Compound, Symmetry, Case, Functional, Remark, Result
CuZn3O4, "P3m1, No. 156", -, DFT-PBE, -, DOS near EF (about ±0.2 eV) 0.422 states/eV per atom; near-EF spin polarization -38.05 %; maximum spin magnetic moment on a single atom 0.250 μ_B
Pt2Mo-type VNi2, -, -1% biaxial strain in the (100) plane, MS2, "doubtful: the average over energy may be far from the value at the Fermi level itself, and can even change the other way", DOS near EF (about ±0.2 eV) 0.860 states/eV per atom
TiPtSe2Te2, -, "two-dimensional (2D) nanosheet, +1% uniaxial strain along a shortest lattice vector", DFT (LDA), -, DOS near EF (about ±0.2 eV) 0.278 states/eV per atom
TiIn, "P4/mmm, No. 123", -, DFT-PBE, -, DOS near EF (about ±0.2 eV) 0.845 states/eV per atom; Fermi velocity averaged over the Fermi surface 3.542 10⁵ m/s